crystal; space group; case; theory; result
Au2Cu8Si; C2/m; -; r2SCAN; shortest distance between two atoms 2.469 Å
Mn3Fe2Co2; R3m; -; PBEsol; formation energy 0.02 eV per atom
AgBiF4; P4/mmm; -; PET-MAD-S 1.6 (machine-learned potential); "shear modulus (Hill average) 30.00 GPa; Young's modulus (Hill average) 80.12 GPa; elastic constant C11 149.8 GPa; elastic constant C12 63.70 GPa; elastic constant C13 51.62 GPa; elastic constant C33 109.0 GPa"
tantalum heminitride; P-31m; As_N (site 2 of 2), 1 in 9; rSCAN; density of states within about 0.4 eV of the Fermi level 0.377 states/eV per atom
InSbS3; Cm; -; HSE06+D3(BJ); volume 22.3 Å³ per atom
HfSnSSe3; P2/m; Ga_Sn (next to 2 S and 4 Se), 1 in 4; rev-vdW-DF2; density of states within about 0.4 eV of the Fermi level 0.404 states/eV per atom
Ge5Si; C2; Cu_i^0, 48-atom cell; HSE06; "calculated widest gap near the Fermi level 0.981 eV; calculated gap between filled and empty levels 0.000 eV"
dichromium boride; I4/mcm; (101) slab, 6.5 Å film; PBEsol+DMFT; "largest lasting moment of a d shell in the paramagnet 0.492 μB; largest instantaneous moment of a d shell 2.089 μB; mass enhancement of the quasiparticles 1.373"
Ba2Ga3Sn5; C222; -; optB88-vdW; density of states within about 0.4 eV of the Fermi level 0.429 states/eV per atom
V2GaC; R3m; -; MACE-MPA-0 (machine-learned potential); volume 12.0 Å³ per atom
In2AlAs3; C2; -; HSE06; calculated band gap 1.10 eV
Ca2Cu3ZnGe4; P-4m2; -; HSE06; density of states within about 0.4 eV of the Fermi level 0.270 states/eV per atom